First-principles data

1. 6-cation-layer free-standing (10-10) slab of hexagonal wurtzite GaN (P63mc), cell: 2×1, cell area: 33 Å², HF uptake: 3 per face per cell: r²SCAN+rVV10 (remark: not checked against measurements) cation layer 1–2 spacing (surface layer = 1, avg. of both sides) 2.752 Å, cation layer 2–3 spacing (surface layer = 1, avg. of both sides) 2.754 Å, cation layer 3–4 spacing (surface layer = 1, avg. of both sides) 2.755 Å
2. 3-atom Pd cluster on the W(110) surface, most stable of the structures adsorbed flat: r²SCAN+rVV10 shortest intracluster Pd–Pd distance 2.81 Å, distance to the nearest surface W atom 2.54 Å, net atomic charge summed over the cluster, Bader method -1.54 e, net spin magnetization of the cluster by Hirshfeld partitioning 0.0 μB, energy to detach the cluster from the support with its shape held frozen (positive if bound) 13.08 eV
3. molybdenum (110) (clean starting surface, added hydrogen coverage 4.8 nm⁻²), recoil ejection of H from the surface, 0.84 nm² slab at 0 K, outermost H with 3 bonds to substrate Mo, launched at 3.246 eV along the outward normal, single run: r²SCAN molecular dynamics highest force resisting the escape of H from the surface 1.97 eV/Å, upward shift of the hydrogen atom where the force is largest 0.98 Å, off-normal flight angle at the point of H escape 6 degrees, surface-parallel component of the H kinetic energy at escape 0.00 eV, instantaneous kinetic energy of the substrate atoms as the H breaks clear 0.01 eV, largest displacement of any substrate atom when the hydrogen atom breaks free of the surface 0.02 Å
4. non-crystalline In–Ga–Zn oxide with [In]:[Ga]:[Zn] = 4:1:1, metal atom (of those within 4 Å) whose 1s level changes most at interstitial H (charge +1): LAK ΔSCF on r²SCAN geometries (remark: not checked against measurements; a learned potential made the glass; some sites aren't minima in HSE06; some sites include a lasting rearrangement of the glass) intersite spread in the chemical shift of the In 3d photoelectron binding energy (1σ, restricted to the 13 sites where that atom is In) 0.28 eV
5. wurtzite ZnO co-doped with Li (4.17% of cation sites) and Y (4.17% of cation sites), zero stress, one Zn44Li2Y2O48 special quasirandom structure (SQS): HSE06 hybrid DFT (remark: not checked against measurements) ε11^S (static, ⊥ c) 8.26, static dielectric constant along c at fixed strain 9.71
6. ordered In0.125Al0.875N [Cm, monoclinic], Hf on the In site (HfIn), alloy with ordered site occupancies: HSE06 hybrid DFT nearest-neighbour distance dNN of Hf (neighbour: N), charge +1 2.02 Å, displacement of Hf from the lattice site in charge state +1 0.04 Å
7. Ru(0001), with a quarter layer of O in hcp hollows (2×2), after adsorbing 4.0 Cl per nm², 1.01 nm² cell: r²SCAN+rVV10 (remark: a rebuilt layer, which a real surface needn't reach) nbb,broken per simulation cell 4
8. low-density amorphous InGaZnO4 (4.75 g/cm³), In atom (bonded to 4 O; 3.99 Å from the defect) at interstitial H (charge -1; as H on metal; nearest metals Zn at 1.7 Å, In at 2.1 Å, Zn at 2.9 Å, In at 2.9 Å and Ga at 3.3 Å): r2SCAN meta-GGA (remark: such values missed their lab check, which had only other elements; a learned potential made the glass; usually not the lowest form at this charge; the sign means little, as η is near 1) QCC C_Q for In-115 134 MHz, electric field gradient asymmetry parameter 0.98
9. three-coordinated Si defect (2 × Si, 1 × O neighbors) near the interface of Si(001) with a SiO2/HfO2 stack, SiO2 next to the Si, 0.6 Å into the Si from interface 1, the upper (001) face of Si against SiO2, Fermi level at the VBM of Si, against H2 molecules: r2SCAN meta-GGA (remark: one site in one model; not checked against measurements) formation energy in charge state +1, referenced to the H-passivated site 1.10 eV, formation energy in charge state 0, referenced to the H-passivated site 1.22 eV, formation energy in charge state -1, referenced to the H-passivated site 2.29 eV
10. transition state of the first step of aqueous silicon–nitrogen bond cleavage by H3PO4 in the silicon nitride model compound SiH(OH)2–NHSiH3, 3 further explicit waters, etchant at 1 mol/L, associative path; at this point: Si-O forms and H transfer: ωB97M-V/SMD//B3LYP-D4 Wiberg bond index (WBI) for the Si-N bond to the departing group 0.43, IAO partial charge of the central Si 1.60 e, partial charge on the leaving nitrogen from intrinsic atomic orbital analysis -0.94 e, Wiberg bond index (WBI) for the incipient Si–O bond 0.39
11. the reaction CH3* → CH2* + H* on Al/Co-terminated CoAl(110): optB88-vdW//rev-vdW-DF2 (remark: not checked against measurements) reaction energy with each species adsorbed separately -0.01 eV
12. non-crystalline In–Ga–Zn oxide with [In]:[Ga]:[Zn] = 2:3:1, nearest metal to an H on metal at an O vacancy holding one H (charge -1; with two electrons trapped on metals): LAK ΔSCF on r²SCAN geometries (remark: not checked against measurements; a learned potential made the glass; most sites may ionize in a larger cell; some sites include a lasting rearrangement of the glass; most sites are probably less stable than at charge +1) intersite spread in the chemical shift of the Ga 2p photoelectron binding energy (1σ, restricted to the 6 sites where that atom is Ga) 0.24 eV
13. Ru/Ti(0001) (single adatom): transition-state theory on RPBE with PBEsol's prefactor (remark: the same calculation in r2SCAN+rVV10 missed its lab check on barriers) hopping rate per path in the easiest direction at 25 °C 8.6e+07 s⁻¹, hopping rate per path in the easiest direction at 100 °C 6.7e+08 s⁻¹, hopping rate per path in the easiest direction at 250 °C 7e+09 s⁻¹, hopping rate per path in the easiest direction at 400 °C 2.6e+10 s⁻¹
14. polar Pca2₁ phase of ZrO2 with 6.25 cat.% Pb and compensating vacancies on 3.12% of O sites, zero stress, one Zr30Pb2O62 special quasirandom structure (SQS): DFT (PBEsol) (remark: not checked against measurements) mean high-frequency relative permittivity 5.65
15. dried amorphous SiO2, with strained, exposed Si and 1.4 free OH per nm², surface O atom (bonded to Si, and to Hf of the adsorbate; 0.2 Å below the adsorbate-free surface's top heavy atom; one of 2 alike) beside reacted HfF4 (split into F2Hf (on O) and 2 × F (on Si)), coverage 0.69 per nm²: r²SCAN on r²SCAN+rVV10 geometries (remark: one small patch, and a learned potential made the glass; the surface is metastable, as it has a lower form; other products may be lower) ground-state Bader charge of O -1.44 e, Bader charge on O in the core-hole state, including the charge of the hole -0.81 e, initial-state O 1s CLS range over like atoms (max − min) 0.06 eV
16. HfO2:Al,Sc (P21/c monoclinic), Al on 3.12% and Sc on 3.12% of cation sites, compensating vacancies on 1.56% of O sites, zero stress, one Hf30AlScO63 special quasirandom structure (SQS): DFT (PBEsol) (remark: not checked against measurements) relative energy with respect to the ferroelectric Pca2_1 phase -61.3 meV per formula unit
17. c-silicon, Ru in an interstitial position (Ru_i), charge +1, spin 1/2, about D2d symmetry, nucleus: Ru with 10 Si at 2.44 to 2.77 Å, part of the defect and with the most spin: r²SCAN on HSE06 geometries (remark: not checked against measurements) quadrupolar coupling constant of ruthenium-101 -61.4 MHz
18. amorphous In-Ga-Zn oxide (In:Ga:Zn = 1:4:1), Ga atom (neighbours O at 1.87, 1.94, 1.94, 1.97, 2.14 and 2.32 Å; nearest metal Ga at 2.90 Å; 4.03 Å from the defect) at interstitial H (charge 0; as a hydroxyl; nearest metals Ga at 2.1 Å, Ga at 2.4 Å, Zn at 2.4 Å, Ga at 2.6 Å and Ga at 3.3 Å): r2SCAN meta-GGA (remark: a learned potential made the glass; it may ionize in a larger cell; this form is never the stable one in HSE06) s-projected atomic spin population (PAW sphere) 0.004 electrons, p-projected spin density integrated over the atomic PAW sphere 0.002 electrons, d-projected spin population within the atomic PAW sphere 0.000 electrons
19. (O2)_S substitutional defect in an isolated GaS monolayer: r²SCAN+rVV10 (remark: a lower bound, as the guest's own compounds aren't counted; not checked against measurements) E^f(q = 0) at the Ga-rich limit, O chemical potential set by gaseous O2 -5.51 eV, E^f(q = 0) at the S-rich limit, O chemical potential set by gaseous O2 -4.05 eV
20. cubic boron arsenide, P in an interstitial position (P_i), q = -1: HSE06 hybrid DFT (remark: from a small supercell, whose images affect the defect strongly) smallest eigenvalue of the on-site force-constant matrix of P 10.1 eV/Å², on-site force constant of P along the intermediate principal axis 24.2 eV/Å², on-site force constant of P along the stiffest direction 31.8 eV/Å²
21. an isolated pair of neutral He and Sc atoms, lowest electronic state found, relative to the separate atoms: scalar-relativistic ωB97M-V (remark: not checked against measurements) interatomic potential at 1.2 Å 7.117 eV, interatomic potential at 1.3 Å 4.735 eV, interatomic potential at 1.4 Å 3.175 eV, interatomic potential at 1.5 Å 2.170 eV, interatomic potential at 1.6 Å 1.532 eV, interatomic potential at 1.8 Å 0.872 eV
22. the third transition state in the aqueous cleavage of the Si-N bond of Si(OH)3-NH2 (a cluster model of silicon nitride) by acid hydrolysis with H3O⁺, 6 further explicit waters, etchant at 1 mol/L, associative path; at this point: Si-N breaks: ωB97M-V/SMD//B3LYP-D4 Wiberg bond index (WBI) for the Si-N bond to the departing group 0.16, IAO partial charge of the central Si 1.91 e, partial charge on the leaving nitrogen from intrinsic atomic orbital analysis -0.82 e
23. HBr adsorbed on bare Rh(111), coverage 1.01 per nm², intact: rev-vdW-DF2 (remark: the same calculation in r2SCAN+rVV10 missed its lab check; at best metastable, as a reacted form is lower in r2SCAN+rVV10) adsorption energy, defined as E(adsorbate/surface) − E(surface) − E(free adsorbate) -0.46 eV
24. gaseous NiCl2(py)⁺, doublet, cation of: dichloro(pyridine)nickel: ωB97X-D3(BJ) (remark: a ground state's spin is unsure) maximum Hirshfeld atomic spin population for Cl -0.35, Hirshfeld spin population on the pyridine ligand 0.04
25. MgO [Fm-3m], Ag on Mg's site, charge -1, no free-carrier scattering: PBEsol (partly with r²SCAN force constants) + T-matrix and Boltzmann transport (remark: the same calculation in r2SCAN missed its lab check on dopants that give free carriers; the defect's scattering is probably a little low) defect concentration giving ΔκL/κL,0 = −10% at 300 K 2.4e+19 per cm³, defect concentration giving ΔκL/κL,0 = −50% at 300 K 3.7e+20 per cm³
26. beta-silicon nitride [P6_3/m, hexagonal], N self-interstitial (N_i), charge -1, C1 symmetry, atom: the defect's N, with 1 N and 2 Si as neighbours: r2SCAN meta-GGA (remark: the structure may be metastable in r2SCAN; the defect has a further local mode, which wasn't calculated) on-site force constant along the stiffest axis (all other atoms fixed) 37.7 eV/Å², on-site force constant along the intermediate principal axis (all other atoms fixed) 22.1 eV/Å², self-force constant along the softest principal axis with the rest of the lattice frozen 12.3 eV/Å²
27. molybdenum disilicide [I4/mmm, tetragonal], Ti substituting for Mo at the (110) stacking fault, displacement vector 1/4[1-11]: r2SCAN meta-GGA QTAIM charge of Ti in the site adjacent to the fault plane 1.20 e, nearest-neighbour distance of Ti at the site closest to the fault plane 2.545 Å, titanium Bader net charge away from the fault (bulk-like site) 1.17 e, distance between Ti and its closest neighboring atom, far from the fault 2.588 Å, relaxation volume far from the fault 1.4 Å3
28. interstitial H in amorphous In-Ga oxide (In:Ga = 1:2), Fermi level at the conduction band minimum, against ½H2: HSE06 hybrid DFT (remark: a learned potential made the glass; not checked against measurements; some of its traps are shallow in r2SCAN, and may ionise in a larger cell) σ(E_f) over sites, q = -1 0.40 eV
29. monoclinic ZrO2(-111) with 4.5 bridging OH nm⁻², etch step *Zr + *OH + HCl(g) + H2O(g) → *Zr-Cl + H2O(g) + H2O(g) (HCl turning OH into H2O, with H2O as the proton's relay), cell area 1.33 nm²: RPBE//r²SCAN+rVV10 (remark: not checked against measurements) reaction energy at infinite separation of both reactants and products -0.44 eV, energy of reaction at the most favorable site found, from isolated reactants to desorbed products -0.54 eV, reaction energy before product desorption, relative to the separated reactants -1.52 eV
30. amorphous indium zinc oxide with an atomic In:Zn ratio of 1:3, Zn atom (bonded to 5 O; 3.94 Å from the defect) at an O vacancy holding one H (charge +1; as H on metal; the missing O was bonded to 1 In and 3 Zn; nearest metals Zn at 1.9 Å, In at 2.1 Å, Zn at 2.3 Å, Zn at 2.8 Å and Zn at 3.2 Å): r2SCAN meta-GGA (remark: not checked against measurements; a learned potential made the glass; without the cell's charged background, about 0.2 eV higher per unit of positive charge; with the core hole its sign may differ) ΔEB(Zn 1s, initial state) with respect to the pristine-film Zn average -0.16 eV, initial-state chemical shift of the Zn 1s XPS binding energy from the same atom's defect-free value 0.10 eV
31. amorphous In-Ga-Zn oxide (In:Ga:Zn = 5:1:3), In atom (bonded to 6 O at 2.07 to 2.32 Å), defect-free, quenched sample 1: r²SCAN with semicore states (remark: such values missed their lab check, which had only other elements; a learned potential made the glass; the sign means little, as η is near 1) QCC C_Q for In-115 240 MHz
32. hydrogenated amorphous silicon carbide (SiC:H) with 42% H (modelled as Si40C44H60), one NH3 molecule, at one cell's bottleneck, centred 1.63 Å from the nearest atom of the undisturbed glass, closest contact H to H 1.65 Å: r²SCAN on r²SCAN+rVV10 geometries (remark: not checked against measurements; the glass is a bond-switching model; a lower path may be missing) permeation barrier (highest point on the lowest-barrier path through the glass, relative to the free gas) 1.05 eV, migration barrier from the lowest-energy site to the highest saddle point on the most favorable path through the glass 1.18 eV